With LAK, we obtain for ordered Ga0.5Al0.5N in P3m1, no. 156 (-1.5% [1-100] uniaxial strain) a strain energy of 2.850 meV atom⁻¹ and a uniaxial tensile stress (negative in compression) of -5.030 GPa.
With PBEsol, we obtain for ordered PtIrGe0.5Si1.5 in Pm, no. 6 a DOS within ~0.2 eV of EF of 0.137 states/eV per atom.
Calculations on FeCo2MnNi4 in P-4m2, no. 115 with MACE-MPA-0 (machine-learned potential) (remark: without LO-TO splitting) yield a top zone-centre optical mode of 259 1/cm.
With PBEsol, we obtain for an atomically thin sheet of ordered In0.75Ga0.25Te0.5Se0.5 (uniaxial strain of +2% in the sheet plane, transverse to the shortest primitive vector, no Poisson relaxation) an avg. NN distance rNN of 2.642 angstrom, a vertical height h between the lowest and highest atoms of 5.571 angstrom, a minimum first-shell distance around Te of 2.686 angstrom and a longest Te–X distance (X = first-shell neighbor) of 2.833 angstrom.
Calculations on ZrTiO4 in P-4m2 (at 6 GPa) with PBE (remark: doubtful) yield a hole effective mass (harmonic mean over directions) of 1.137 m_0.
With LDA, we obtain for an atomically thin sheet of molybdenum(IV) sulfide (MoS2) (same cell size and shape as MoSe2) a calculated bandgap of 1.01 eV.
With HSE03, we obtain for an atomically thin sheet of VSeTe a calculated bandgap of 0.00 eV.
Calculations on Ba3C in P63/mcm, no. 193 (+1% biaxial strain in (0001), no Poisson relaxation) with PET-OMat-S (machine-learned potential) yield a strain energy of 0.777 meV atom⁻¹ and an average of the two in-plane principal stresses (tension taken as positive) of 0.178 GPa.
With HSEsol, we obtain for hafnium dioxide (HfO2) in Pbca, no. 61 a calculated bandgap of 5.83 eV. When HfO2 (phase not stated) is measured, the band gap is 5.8 eV (approximate).
Calculations on RbPbI2Br in Pmmm with LDA yield a calculated bandgap of 1.75 eV.
Calculations on EuPbTe2 in R-3m, no. 166 with PBE yield a lattice parameter along the a axis of 4.647 angstrom, a c of 22.86 angstrom, a D_calc of 7.159 g/cm^3, an avg. NN distance rNN of 3.285 angstrom, a minimum first-shell distance around Pb of 3.302 angstrom and a longest Pb–X distance (X = first-shell neighbor) of 3.302 angstrom.
Calculations on BiNbTe4 in P-6m2, no. 187 with PBEsol yield a DOS within ~0.2 eV of EF of 0.858 states/eV per atom.